SrPtIn4 (Cmcm), (110) surface, 13.2 Å film
functional: WC
electron work function: 3.19 eV

Cs3RbCu2P2 (Pm, no. 6), neutral Va(Rb), 32-atom host supercell
functional: DFT (LDA)
remark: doubtful: the moment doesn't fit the electron count, so bands are partly filled on this k-mesh
computed largest spacing between adjacent energy levels near the Fermi level: 0.897 eV
computed energy of the lowest unoccupied state relative to the highest occupied state: 0.000 eV